Calculated properties

LiMgBN2 (I-4m2)
functional: r²SCAN
one-third of the trace of the high-frequency dielectric tensor: 2.997
long-wavelength refractive index n∞ averaged over polarisation directions: 1.731
birefringence Δn (ne − no): 0.225

KVOBr3Cl (P1, No. 1), under biaxial strain of -0.75% in the (001) plane
functional: PBEsol
remark: doubtful
one-third of the trace of the high-frequency dielectric tensor: 5.135
long-wavelength refractive index n∞ averaged over polarisation directions: 2.266

Ca3AlGa2Si2NbO14 (C2, No. 5)
functional: PBEsol
one-third of the trace of the high-frequency dielectric tensor: 3.566
long-wavelength refractive index n∞ averaged over polarisation directions: 1.889

Al3BP3Sb (Amm2, No. 38)
functional: AK13
one-third of the trace of the high-frequency dielectric tensor: 7.914
long-wavelength refractive index n∞ averaged over polarisation directions: 2.813

AgPO3 (C2/m, No. 12)
functional: PBEsol
remark: doubtful
one-third of the trace of the high-frequency dielectric tensor: 4.484
long-wavelength refractive index n∞ averaged over polarisation directions: 2.118

Tl2CdF4 (I4/mmm, No. 139), keeping the Tl2ZnF4 lattice
functional: EV93
one-third of the trace of the high-frequency dielectric tensor: 3.418
long-wavelength refractive index n∞ averaged over polarisation directions: 1.849
birefringence Δn (ne − no): 0.008

Ag2InBS4 (I-4), +1% biaxial strain in the (001) plane
functional: PBEsol
remark: doubtful
one-third of the trace of the high-frequency dielectric tensor: 8.166
long-wavelength refractive index n∞ averaged over polarisation directions: 2.858

LaLuY2O6 (Pm, No. 6)
functional: PBEsol
one-third of the trace of the high-frequency dielectric tensor: 4.651
long-wavelength refractive index n∞ averaged over polarisation directions: 2.157

Ba2Ac2O4IBr (Amm2, No. 38)
functional: PBEsol
one-third of the trace of the high-frequency dielectric tensor: 4.232
long-wavelength refractive index n∞ averaged over polarisation directions: 2.057

K2YBiSe2S2 (P2/m, No. 10)
functional: PBEsol
one-third of the trace of the high-frequency dielectric tensor: 6.594
long-wavelength refractive index n∞ averaged over polarisation directions: 2.568

KY2F7 (Cmmm, No. 65)
functional: r²SCAN
one-third of the trace of the high-frequency dielectric tensor: 2.065
long-wavelength refractive index n∞ averaged over polarisation directions: 1.437

BeCd3Se2Te2 (Fmm2, No. 42)
functional: r²SCAN
one-third of the trace of the high-frequency dielectric tensor: 7.003
long-wavelength refractive index n∞ averaged over polarisation directions: 2.646

Ba2La2Ag2SeS5 (Cm, No. 8), keeping the Sr2La2Ag2SeS5 lattice
functional: PBEsol
remark: doubtful
one-third of the trace of the high-frequency dielectric tensor: 7.437
long-wavelength refractive index n∞ averaged over polarisation directions: 2.727

Na2Ca2SbBi (P4mm)
functional: AK13
one-third of the trace of the high-frequency dielectric tensor: 5.502
long-wavelength refractive index n∞ averaged over polarisation directions: 2.346

CsRbCaThSe4 (P2/m, No. 10)
functional: r²SCAN
one-third of the trace of the high-frequency dielectric tensor: 4.573
long-wavelength refractive index n∞ averaged over polarisation directions: 2.139

InGa3Te2Se2 (R3m, No. 160)
functional: r2SCAN+D4
remark: doubtful
one-third of the trace of the high-frequency dielectric tensor: 8.124
long-wavelength refractive index n∞ averaged over polarisation directions: 2.850

PGaSO6 (P312, No. 149)
functional: PBEsol
remark: doubtful
one-third of the trace of the high-frequency dielectric tensor: 7.484
long-wavelength refractive index n∞ averaged over polarisation directions: 2.736

CdGeTeO6 (P312, No. 149)
functional: LDA
one-third of the trace of the high-frequency dielectric tensor: 4.108
long-wavelength refractive index n∞ averaged over polarisation directions: 2.027
birefringence Δn (ne − no): -0.140

BaAs2B2O7 (R32, No. 155)
functional: r2SCAN+D3(BJ)-ATM
one-third of the trace of the high-frequency dielectric tensor: 3.431
long-wavelength refractive index n∞ averaged over polarisation directions: 1.852
birefringence Δn (ne − no): -0.125

Mg3TeS2 (Cmc21, No. 36)
functional: PBEsol
one-third of the trace of the high-frequency dielectric tensor: 4.796
κl,avg (300 K): 6.036 W/m·K
isotropic average of the lattice thermal conductivity tensor at 300 K in the absence of isotopic disorder: 6.215 W/m·K
long-wavelength refractive index n∞ averaged over polarisation directions: 2.190

Mg2Si2P3Sb (C2, No. 5)
functional: PBEsol
remark: doubtful
one-third of the trace of the high-frequency dielectric tensor: 10.31
long-wavelength refractive index n∞ averaged over polarisation directions: 3.211

LiLa2AuO2Se2 (P-4m2, No. 115)
functional: PBEsol
remark: doubtful
one-third of the trace of the high-frequency dielectric tensor: 7.900
long-wavelength refractive index n∞ averaged over polarisation directions: 2.811

AlPOTe2Se (P1, No. 1)
functional: r2SCAN+D3(BJ)
remark: doubtful
one-third of the trace of the high-frequency dielectric tensor: 6.105
long-wavelength refractive index n∞ averaged over polarisation directions: 2.471

TlHSe (Pm, No. 6)
functional: AK13
one-third of the trace of the high-frequency dielectric tensor: 5.426
long-wavelength refractive index n∞ averaged over polarisation directions: 2.329